1. In3Ru, (100)-oriented film, thickness of about 7 Å, with substitution of the outermost In by Ga: PBEsol E_vac − E_F 4.16 eV
2. c-boron arsenide(110) surface, 6.8 Å slab: r2SCAN mean nearest-neighbor separation 2.024 Å, separation of the film's two opposite outermost atomic planes 5.428 Å, shortest interatomic distance 2.000 Å
3. Zn3Pt2Pd2Sc2 (Cm, monoclinic): WC average DOS within approximately ±0.4 eV of the Fermi level 0.345 states/eV per atom
4. FeIrCo4 (Pmmm): PBEsol (remark: not the ground state; without LO-TO splitting) maximum zone-center phonon frequency (no LO-TO splitting) 271 1/cm
5. Ag2Au8Sc, (100)-oriented film, thickness t ≈ 14 Å (ordered-cell indices), Zn substitution at the outermost Ag sites: HSE06 E_vac − E_F 4.25 eV
6. ZnAgNiLa2(001) surface (P21/m, monoclinic), 20.7 Å slab: SG4 (remark: doubtful: it includes the strain energy of another functional's geometry) E_surf 0.82 J/m^2
7. InSnBr3 (R3c), (11-20) surface, 15.9 Å film: HSE06 (remark: doubtful: it includes the strain energy of another functional's geometry) E_surf 0.06 J/m^2
8. BaLaAu2Sn2 (P-3m1): r2SCAN average DOS within approximately ±0.2 eV of the Fermi level 0.574 states/eV per atom
9. NiPt2Hf (P4/mmm, tetragonal), Ta_Hf defect, substituted fraction x = 1/8: r2SCAN cell parameter a 3.930 Å, length of lattice vector c 3.880 Å, mean dopant–neighbour distance over the 12 closest atoms 2.733 Å, volumetric strain based on volume per atom -0.327 %
10. La6GeBi2Te3 (C2/m, monoclinic), Bi_i^{0} defect, periodic cell with 36 atoms: rev-vdW-DF2 average DOS within approximately ±0.4 eV of the Fermi level 0.380 states/eV per atom
11. InZr3N2 (P63/mmc, hexagonal), P_N defect, substituted fraction x = 1/12: HSE06 average DOS within approximately ±0.4 eV of the Fermi level 0.371 states/eV per atom
12. PtCs2F4Cl2(100) surface (I4/mmm, tetragonal), 7.0 Å slab: r2SCAN E_surf 0.18 J/m^2
13. Nb2ZrC2(100) surface (Immm, orthorhombic), 4.8 Å slab: r2SCAN+SOC average DOS within approximately ±0.2 eV of the Fermi level 0.717 states/eV per atom
14. ordered CaMg1.5Zn0.5 (R-3m, rhombohedral), Sn_Zn defect, substituted fraction x = 1/4: HSE06 energy of substitution -1.02 eV
15. Zn2ZrSc(110) surface (P4/mmm, tetragonal), 9.2 Å slab: r2SCAN mean nearest-neighbor separation 2.817 Å, separation of the film's two opposite outermost atomic planes 7.327 Å, shortest interatomic distance 2.768 Å
16. NiRuMo2, (100)-oriented film, approximately 8 Å in thickness, {110}-oriented in the parent tetragonal frame, platinum in place of the outermost nickel: PBEsol mean nearest-neighbor separation 2.595 Å, z_max − z_min of the atomic positions 5.728 Å, distance from a substituted site to the nearest host atom in the film 2.664 Å
17. GaIn8Mg6 (R-3, rhombohedral), In_i^{0} defect, periodic cell with 30 atoms: LDA average DOS within approximately ±0.4 eV of the Fermi level 0.398 states/eV per atom
18. Ni5CoCr2 (I4/mmm, tetragonal): r2SCAN (remark: doubtful) average DOS within approximately ±0.4 eV of the Fermi level 1.030 states/eV per atom, spin polarisation in the vicinity of the Fermi level 77.23 %, Hill-averaged shear modulus G_H 85.18 GPa, isotropic Young's modulus in the Voigt–Reuss–Hill (VRH) scheme 222.4 GPa, highest phonon frequency at q = 0 for the cell used in the calculation 302.2 1/cm, highest spin magnetic moment among all atomic sites 2.699 Bohr magnetons
19. Mo3YLiO8 (P3m1, trigonal), N_O defect (next to 1 Li), substituted fraction x = 1/24: PBEsol average DOS within approximately ±0.4 eV of the Fermi level 0.229 states/eV per atom
20. ZrScP2 (R-3m, rhombohedral): OFR2 average DOS within approximately ±0.2 eV of the Fermi level 0.394 states/eV per atom, mean Fermi speed 6.092 10⁵ m/s
21. LuScS3 (Pnma, orthorhombic): r2SCAN directional harmonic mean hole mass ⟨1/m_h*⟩⁻¹ 0.556 m_0
22. Al2Co3W (P4/mmm, tetragonal): PET-OMat-S (machine-learned potential) K_0 203 GPa
23. Al2In3N3As2 (Cm, monoclinic), V_In^{0} defect (site 1 of 3), periodic cell with 30 atoms: r2SCAN average DOS within approximately ±0.4 eV of the Fermi level 0.226 states/eV per atom
24. Cu4Al3 (R3m), (11-20) surface, 4.1 Å film: r2SCAN E_surf 1.40 J/m^2
25. RbMgBO3 (P213): PBEsol median ħω of optical transitions 11.98 eV
26. SnPdS (Pca21, orthorhombic): SCAN+rVV10 directional harmonic mean hole mass ⟨1/m_h*⟩⁻¹ 0.429 m_0
27. Hf4MgS8 (C2/m, monoclinic), V_S^{0} defect (site 1 of 3), periodic cell with 26 atoms: vdW-DF3-opt2 average DOS within approximately ±0.4 eV of the Fermi level 0.414 states/eV per atom
28. rock salt chromium nitride, In_Cr defect, substituted fraction x = 1/16: PBEsol (remark: not the ground state) average DOS within approximately ±0.4 eV of the Fermi level 0.901 states/eV per atom, spin polarisation in the vicinity of the Fermi level 53.49 %, highest spin magnetic moment among all atomic sites 1.812 Bohr magnetons
29. In2AuBa8(001) surface (C2/m, monoclinic), 15.1 Å slab: r2SCAN E_surf 0.46 J/m^2
30. AlIn2N3 (R3, rhombohedral): r2SCAN calculated largest spacing between adjacent energy levels near the Fermi level 1.010 eV, calculated gap between the highest occupied and lowest unoccupied levels 1.010 eV
31. In2NiCo5 (I4/mmm, tetragonal): SevenNet-0 (machine-learned potential) Hill-averaged shear modulus G_H 45.18 GPa, isotropic Young's modulus in the Voigt–Reuss–Hill (VRH) scheme 122.5 GPa, highest phonon frequency at q = 0 for the cell used in the calculation 249.1 1/cm, Poisson's ratio (Hill) 0.356, polycrystalline longitudinal sound velocity 4.686 km/s, v_t (polycrystal) 2.215 km/s
32. post-perovskite sodium zinc fluoride (Cmcm, orthorhombic), H_i^{0} defect, periodic cell with 30 atoms: ωB97X (remark: doubtful) total spin moment per cell 0.000 Bohr magnetons, highest spin magnetic moment among all atomic sites 0.000 Bohr magnetons